At the DFT-r2SCAN level, Ca4NSbTe (No. 63) shows a ΔEf of -1.5 eV per atom.
According to DFT-HSE06, Sn2Ge3S2Te3 (No. 8) (+0.5% uniaxial strain along [100]) has a lowest zone-center optical phonon frequency (negative if imaginary) of 35.87 1/cm.
According to SevenNet-0 (machine-learned potential), Sr2IrO3 (No. 71) has a bulk modulus B0 of 98 GPa.
According to revPBE0, gallium monoxide (No. 44) has a computed energy band gap of 3.6 eV.
At the r2SCAN+SOC level, K2HgSiSe4 (No. 121) shows a ΔEf of -0.9 eV per atom.
At the DFT-PBEsol level, LuScGe2 (No. 38) shows a ρ(300 K) of 21 μΩ·cm.
At the r2SCAN+rVV10 level, Y2Ni2Si (No. 71) shows a DOS within ~0.2 eV of EF of 0.662 states/eV per atom.
At the rev-vdW-DF2 level, LiCuAl2Se4 (I-4) shows a computed minimum direct band gap of 1.527 eV.